Simulation summary

| compound | space group | case | functional | remark | surface energy [J/m^2] |
|---|---|---|---|---|---|
| AgInGeS₄ | Pna2₁, no. 33 | (010)-oriented surface | DFT-r2SCAN | - | 0.27 |
| Cd$_{15}$Hg$_8$S$_{16}$Se$_8$Sn | P1 | (1-11) surface | r2SCAN+rVV10 | - | 0.36 |
| ordered BeTe$_{0.25}$Se$_{0.75}$ | P3m1 | (11-20) surface | r2SCAN+rVV10 | - | 0.50 |
| Ga$_2$Ta | I4/mmm | (213) surface | DFT-r2SCAN | perhaps lowered by a distortion | 0.95 |
| BeMgN$_4$Si$_2$ | Pc | (230) surface | r2SCAN+rVV10 | may be polar | 2.62 |
| Bi$_2$Pd | Pnnm | (101) surface | DFT-r2SCAN | - | 0.47 |
| Mg10Sb2Te7 | Imm2 | (100) surface | r2SCAN+rVV10 | - | 0.48 |
| PPtRh | F-43m | (331) surface | DFT-r2SCAN | - | 1.16 |
| AcAs$_2$Pt$_2$ | Pnma | (001) surface | DFT-r2SCAN | - | 0.83 |
| BaS$_2$Sn | P2$_1$/c | (210) surface | DFT-r2SCAN | - | 0.38 |
| Ca$_4$O$_7$W | P2$_1$ | (100) surface | DFT-r2SCAN | perhaps lowered by a distortion | 0.99 |
| CuO | P-1 | (001) surface | r2SCAN+U+rVV10 | - | 0.63 |